Calculated properties

The point defect Mo$_{Zr}^{0}$ in Zr$_2$Mo$_3$Si$_4$ in P2$_1$/c (36-atom cell) was studied in r2SCAN, where its N(E) within ~0.4 eV of E$_F$ equals 0.575 states/eV per atom.